DFT results

NbMo5 [C2/m] was studied in r2SCAN+SOC, where its N(E) within ~0.4 eV of EF equals 0.526 states/eV per atom.

Mn at the Ir position (Mn(Ir)) (site 1 of 3) in MgSc6Ir5 [C2/m] (1 of 10 replaced) was studied in HSE06 hybrid DFT, where its N(E) within ~0.4 eV of EF equals 0.382 states/eV per atom.